Computed values

amorphous GeO2, reaction Ge-O + NH3 → Ge-NH2 + H-O of one molecule with one Ge-O bond, at one 1.77 Å bond picked as typical, with the attacked Ge bonded to 4 O, and the leaving O to 2 Ge at an angle of 113° to the bond by rev-vdW-DF2 on r2SCAN+rVV10 geometries (remark: not checked against measurements; a learned potential made the glass; other bonds change too) => energy of the pre-reaction complex relative to the gas-phase molecule and the bare glass -1.15 eV
a single W adatom at a B step (with a triangular microfacet) of Os(0001) by transition-state theory on r2SCAN+rVV10 (remark: this method missed its lab check on barriers) => hopping rate per path for step descent at 25 °C 0.00022 s⁻¹, hopping rate per path for step descent at 100 °C 0.38 s⁻¹, hopping rate per path for step descent at 250 °C 1900 s⁻¹, hopping rate per path for step descent at 400 °C 210000 s⁻¹
TiO2:Dy,Ta (rutile, 1 Dy_Ti + 1 Ta_Ti in 16 f.u.), minimum-energy configuration among those examined, no residual stress, sp. gr. Cm, rutile parent-cell axes (a ≤ b) by GGA-PBEsol (remark: not checked against measurements; the rutile cell can't hold a distortion that may lower it) => a-axis lattice constant 4.630 Å, b 4.630 Å, lattice constant c 2.989 Å, cell volume per formula unit 32.04 Å^3, greatest deviation of any interaxial angle from 90° 0.5 °
non-crystalline In-Ga oxide of metal composition In:Ga = 3:1, O atom (neighbours In at 2.12 Å (which has 5 O), In at 2.22 Å (6 O), In at 2.26 Å (6 O), In at 2.26 Å (6 O); 2.33 Å from the defect) at an O vacancy (charge +2; the missing O was bonded to 2 In and 1 Ga; nearest metals Ga at 2.3 Å, In at 2.5 Å, In at 2.5 Å, Ga at 2.6 Å and In at 2.9 Å) by HSE06 ΔSCF on r2SCAN geometries (remark: not checked against measurements; a learned potential made the glass; without the cell's charged background, about 0.2 eV higher per unit of positive charge) => core-electron binding energy shift ΔCEBE of O 1s from the O mean in the defect-free film 0.60 eV
ferroelectric lithium metatantalate (#161), Ag_i defect, chemical potentials referenced to the elemental phases by HSE (remark: a lower state may be missing; the guest may have taken a host atom's site; not checked against measurements) => defect formation energy at the valence band maximum (q = 0) 4.49 eV
diamond cubic Si (Fd-3m), Au on Si's site, charge +1 by PBEsol (partly with r2SCAN force constants) + T-matrix (remark: not checked against measurements; rough, as its electronic state depends on the k-points; the force constants are rough; sensitive to a small gap between the defect's levels) => f_res,min from the phonon scattering phase shifts, sharp or broad resonance 1.1 THz
La- and Cl-doped o-ZrO2 (Pca2₁), La on 6.25% of cation sites and Cl on 3.12% of anion sites, 0 GPa, Zr30La2O62Cl2 quasirandom supercell, single configuration, single domain, 1-axis on the long axis, 3-axis on the polarization vector as defined from cubic fluorite by r²SCAN (remark: not checked against measurements) => C44 77 GPa, C55 75 GPa, C66 103 GPa
rhombohedral LaAlO3 (R-3c), Cr on Al's site, net spin 2 μB at charge +1 and 3 μB at charge 0 by DD-r2SCAN (remark: such values missed their lab check) => structural relaxation energy of the q = +1 state from the atomic positions of the q = 0 state 0.99 eV, mean number of phonons emitted (Huang–Rhys factor) on relaxing in charge state +1 from the charge 0 geometry 18, effective phonon energy at charge +1, +1/0 configuration coordinate 49 meV, structural relaxation energy of the q = 0 state from the atomic positions of the q = +1 state 1.05 eV, mean number of phonons emitted (Huang–Rhys factor) on relaxing in charge state 0 from the charge +1 geometry 19, effective phonon energy at charge 0, +1/0 configuration coordinate 49 meV
gas-phase ion-pair formation e⁻ + BMe3(thf) → BMe2(thf)⁺ + CH3⁻ + e⁻, thf: tetrahydrofuran by B2GP-PLYP-D3(BJ)//ωB97X-D3(BJ) (remark: not checked against measurements) => 0 K thermochemical limit for the reaction 7.96 eV
β-Si3N4(10-10) with 4.5 NH2 and 4.5 NH per nm², in which Br has replaced 3.0 NH2 per nm², simulation cell with a 1.32 nm² cross-section parallel to the surface by RPBE//r2SCAN+rVV10 => vacuum potential energy step change from the unmodified surface, relative to the deep-slab potential 1.11 eV
ordered In0.5Al0.5P (#115), C_In defect, at the chemical-potential limit giving the lowest formation energy, Δμ(C) = 0 eV, Δμ(In) = -0.76 eV (elemental references) by r2SCAN with HSE06 band edges (remark: an unsure finite-size correction; not checked against measurements) => defect formation energy at the valence band maximum (q = -3) 10.42 eV
fluorinated wurtzite ZnO(10-10), with 11.9 F per nm², surface O atom (bonded to 3 Zn; 2.7 Å below the adsorbate-free surface's top heavy atom) beside intact adsorbed pyridine, coverage 0.75 per nm² by HSE06 ΔSCF on r2SCAN+rVV10 geometries (remark: its lab check passed, but had no case like this; the surface is metastable, as it has a lower form; a bond of the surface opens) => BE(O 1s) relative to E_vac of the surface prior to adsorption (single-line experimental calibration) 536.56 eV, ΔBE(O 1s) vs. the substrate peak -0.68 eV
niobium disilicide (NbSi2) (#180), vacancy-assisted Sc migration, replacing niobium, with a niobium-site vacancy as its partner by optB86b-vdW on r2SCAN geometries (remark: not checked against measurements; an upper bound; activation energies built on it missed their lab check) => energy barrier for migration parallel to [001] 4.86 eV, upper bound on the 3D migration barrier 4.86 eV, E_saddle,max (solute hops) − E_min (solute–vacancy pair) 4.86 eV
reaction Ru(Me-amd)2(CO)2* → Ru(CH3NC(CH3)NCH2)(Me-amd)(CO)2* + H* on Ru(0001), Me-amd: N,N'-dimethylacetamidinate by harmonic transition-state theory on r2SCAN+rVV10//rev-vdW-DF2 (remark: the same calculation in rev-vdW-DF2 missed its lab check on barriers) => base-10 logarithm of the forward reaction rate constant in s⁻¹ at 200 °C 9.4, base-10 logarithm of the forward reaction rate constant in s⁻¹ at 300 °C 10.1, base-10 logarithm of the forward reaction rate constant in s⁻¹ at 400 °C 10.6, log10 of the reverse rate coefficient in s⁻¹ per surface site at 300 °C, for unit coverages of the reacting species 5.1
the reaction AlI* → Al* + I* on Al/Rh-terminated RhAl(110) precovered with 8.9 O per nm², 1.01 nm² cell by r2SCAN+rVV10//rev-vdW-DF2 (remark: the same calculation in rev-vdW-DF2 missed its lab check on clean surfaces' barriers; the surface itself rearranges; may include a further rebuilding of the surface; any barrier to entering the layer is left out) => transition-state energy referenced to the vapour-phase reactant -3.71 eV
alpha-quartz SiO2 (P3221), P on Si's site next to Zr on Si's site, charge 0, spin 1/2, about C1 symmetry, nucleus: O with 1 Si at 1.63 Å, 1 P at 1.73 Å and 1 Zr at 2.76 Å, 1.73 Å from the atom with the most spin by r2SCAN on HSE06 geometries (remark: this charge is never the stable one) => ¹⁷O quadrupolar coupling constant C_Q -5.64 MHz, Voronoi spin population of the atom 0.172 electrons